Simulation summary

Bi4Ti3O12 (Aea2), O vacancy, site 8b at 0.06 0.18 0.44 / r²SCAN with HSE06 band edges (remark: further charges may be stable; By its imaginary polar vibration the perfect crystal would distort at 0 K, and these numbers are for the undistorted form) / (0/2+) level relative to the valence band maximum 3.00 eV / (0/2+) level's depth below the conduction band minimum 0.88 eV
Cs3Pr2PmS6 (C2/m), S vacancy, site 4i at 0.23 0 0.69 / HSE06 (remark: further charges may be stable; 4f levels left out) / (+/2+) level relative to the valence band maximum 2.18 eV / (+/2+) level's depth below the conduction band minimum 0.83 eV